Simulation summary

| compound | space group | case | functional | remark | result |
|---|---|---|---|---|---|
| LiNbO3-type lithium tantalate | - | nickel substitutional on lithium (NiLi), 1 in 8 | r2SCAN | - | lattice constant a 5.143 Å; lattice constant c 13.85 Å; mean distance from the doped site to its 6 nearest neighbours 2.117 Å; change in volume per atom 0.594 % |
| Al2CuNi3(101) surface | P4/mmm, No. 123 | 8.2 Å film | vdW-DF-cx | - | work function 4.3 eV |
| RuPN | Pmn21, No. 31 | - | MACE-MPA-0 (machine-learned potential) | - | transverse speed of sound in a polycrystal 2.393 km/s; elastic Debye temperature 351.9 K |
| SrTiNiAs2 | I-4m2 | (100) surface, 5.9 Å film | HSEsol | - | density of states within about 0.2 eV of the Fermi level 0.100 states/eV per atom; largest spin moment on one atom 0.840 μB |
| Hf4ZrCu | P4/mmm | Ti substituting for Zr, 1 in 4 | r2SCAN | - | substitution energy 0.2 eV |
| Ga2Sr3GeSi | C2, No. 5 | antimony substitutional on germanium (SbGe), 1 in 5 | BEEF-vdW | - | density of states within about 0.4 eV of the Fermi level 0.336 states/eV per atom |
| Sc5SbSe5(100) surface | C2/m, No. 12 | 17.3 Å film | PBEsol | - | density of states within about 0.2 eV of the Fermi level 0.438 states/eV per atom |
| FrYO2 | P63/mmc | (11-20) surface, 8.9 Å film | PBEsol | - | ionization energy 2.7 eV |
| Pb3Sn2HgSe6 | P-1 | Al substituting for Pb (site 2 of 2), 1 in 9 | PBEsol | - | density of states within about 0.4 eV of the Fermi level 0.180 states/eV per atom |
| HfSrB2C2 | P-3m1, No. 164 | oxygen substitutional on carbon (OC), 1 in 8 | PBEsol | - | density of states within about 0.4 eV of the Fermi level 0.220 states/eV per atom |
| RhCa2N2(001) surface | I4/mmm, No. 139 | 6.1 Å film | HSE06 | - | density of states within about 0.2 eV of the Fermi level 0.597 states/eV per atom |
| GaB2P3 | Imm2, No. 44 | - | PBEsol | - | bulk modulus 133 GPa |
| Au8PdAgSr2 | P-6m2, No. 187 | - | PBEsol+SOC | - | calculated band gap 0.0 eV |
| Ir2O2F3(001) surface | C2/c, No. 15 | 5.4 Å film | r2SCAN | - | calculated band gap 0.0 eV |
| MgCdZn2Se4 | I-42m | Cu substituting for Mg, 1 in 5 | HSE06 | doubtful: it includes the strain energy of another functional's geometry | substitution energy 3.0 eV |
| L12 TaRh3 | Pm-3m | Cd substituting for Ta, 1 in 8 | PET-OMat-S (machine-learned potential) | - | substitution energy 2.7 eV |